When GeO2 (P3221) is measured, the band gap is 6.6 eV (hexagonal, quartz type). Calculations on hexagonal GeO2 with LDA yield a calculated E_gap of 3.09 eV.
Calculations on a PtPdGeSi(100) slab (space group Pmn2_1) (5.4 Å thin film) with r2SCAN+rVV10 yield a calculated E_gap of 0.00 eV.